Simulation summary

* monoclinic Ag$_3$O$_8$PdSc$_3$ [No. 12], neutral vacancy on the Sc sublattice (site 1 of 2), supercell of 30 atoms: PBEsol (remark: doubtful) net spin moment of the cell 0.387 μB, largest spin moment on one atom 0.041 μB